Computed values

Within HSE06 with spin–orbit coupling, the interface of InAs with In0.25Al0.75As0.5Sb0.5, (001) orientation, at the in-plane lattice constant of In0.75Al0.25As is found to have an electron barrier from the first layer into the second of 1.22 eV, a hole barrier from the first layer into the second of 0.00355 eV, a theoretical first layer's gap of 0.316 eV and a theoretical second layer's gap of 1.54 eV.